Simulation summary

Compound; Space group; Case; experimental value; Functional; Remark; Work function φ [eV]
WPt5 intermetallic; Cmmm; (010) slab, 5.9-Å-thick slab; -; r²SCAN+SOC; -; 5.12
MnFe3Ni2; C2/m; (001) surface, 15.6 Å film; -; DFT (PBEsol); doubtful; 4.64
Ti5Zn4Al intermetallic; P4/mmm; (110) slab, 7.9-Å-thick slab; -; HISS; doubtful; 3.82
hafnium ruthenium silicide (HfRu2Si2); I4/mmm; (100) slab, 6.1-Å-thick slab; -; DFT (PBEsol); -; 4.70
half-Heusler MgPdSb; -; (110) slab, 19.9-Å-thick slab; -; DFT (r2SCAN); -; 4.43
Ni2Si; Fm-3m; (111) surface, 9.1 Å film; Ni2Si (Pnma): work function 4.94 eV; DFT (r2SCAN); -; 4.64
titanium niobium germanide (Ti2NbGe6); -; (001)-cut slab, ~14 Å thick ({0001} of the parent hexagonal lattice); -; HISS; -; 4.16
Cu2Al intermetallic; -; (001)-cut slab, ~11 Å thick, outermost Al replaced by In; -; HISS; -; 4.27
Co2Ag intermetallic; P-3m1; (10-11) slab, 6.7-Å-thick slab; -; DFT (r2SCAN); -; 4.59
TiTaMoRh intermetallic; F-43m; (110) slab, 6.6-Å-thick slab; -; optB88-vdW; -; 4.38
zirconium molybdenum nitride (Zr2MoN3); C2/m; (100) slab, 5.7-Å-thick slab; -; DFT (r2SCAN); -; 3.19
Sc5CO5; C2/m; (100) slab, 9.4-Å-thick slab; -; DFT (PBEsol); -; 2.19
LaNiCu2 intermetallic; R3m; (11-20) slab, 8.2-Å-thick slab; -; hybrid DFT (HSE06); -; 3.30
PdAu4Al intermetallic; Amm2; (010) slab, 4.0-Å-thick slab; -; HISS+SOC; -; 4.90
Pt7Au2; P-31m; (0001) surface, 13.7 Å film; -; hybrid DFT (HSE06); -; 5.86
Sr4Pt2Au intermetallic; R-3m; (0001) slab, 8.5-Å-thick slab; -; DFT (r2SCAN); -; 2.54